1. AlBSb2 (space group P-4m2, No. 115), Ge substitutional on B (Ge_B), 1 in 8: SCAN computed energy gap between occupied and unoccupied states 0.000 eV
2. LiBO2 (space group P21/c), N substituting for O (4-fold site), 1 in 16: HSE06@PBE computed energy gap between occupied and unoccupied states 3.410 eV, total spin magnetic moment of the cell 1 Bohr magnetons, largest local magnetic moment (spin contribution) 0.301 Bohr magnetons
3. SiC7 (space group P-42m), neutral H interstitial, under +0.8% of biaxial strain in the (001) plane, 32-atom cell: HSE06 hybrid DFT computed energy gap between occupied and unoccupied states 1.490 eV, total spin magnetic moment of the cell 0.998 Bohr magnetons, largest local magnetic moment (spin contribution) 0.354 Bohr magnetons
4. ordered In0.5Ga0.25Al0.25As (space group P-42m, No. 111), neutral interstitial Ga (Ga_i), 32-atom cell: DFT (PBEsol) computed energy gap between occupied and unoccupied states 0.000 eV
5. ordered In0.4Ga0.6Sb (space group Cm, No. 8), Pb substitutional on In (Pb_In) (site 2 of 2), 1 in 6: DFT (PBE) computed energy gap between occupied and unoccupied states 0.000 eV
6. YCuZnP2 (space group P3m1, No. 156), neutral P vacancy (V_P) (next to 1 Cu and 3 Zn), 30-atom cell: DFT (PBEsol) computed energy gap between occupied and unoccupied states 0.000 eV
7. ordered InTe0.5Se0.25S0.25 (space group P3m1, No. 156), neutral Te-on-In antisite (Te_In) (site 1 of 4), 32-atom cell: DFT-LDA (remark: doubtful: the moment doesn't fit the electron count, so bands are partly filled on this k-mesh) computed energy gap between occupied and unoccupied states 0.000 eV
8. Sr4MgZnN4 (space group Cmmm): DFT-LDA computed energy gap between occupied and unoccupied states 0.088 eV
9. cobalt(II,III) oxide (space group I41/amd, No. 141): DFT (PBE) (remark: doubtful) computed energy gap between occupied and unoccupied states 0.000 eV
10. ordered In0.8Al0.2As (space group Cm, No. 8): DFT (PBEsol) computed energy gap between occupied and unoccupied states 0.000 eV
11. In3Ga4P5As2 (space group Cm, No. 8), neutral As-on-Ga antisite (As_Ga) (site 2 of 4), 28-atom cell: PBE+D3 computed energy gap between occupied and unoccupied states 0.128 eV
12. scheelite-type KO4I: mBJ computed energy gap between occupied and unoccupied states 5.002 eV